{"formula": "polar o-ZrO2 co-doped with cation-site Y (3.12%) and anion-site F (1.56%)", "case": "stress-free, one quasi-random Zr31YO63F cell", "xc": "r²SCAN+rVV10", "remark": "not checked against measurements", "one third of the trace of the optical dielectric tensor": 5.00}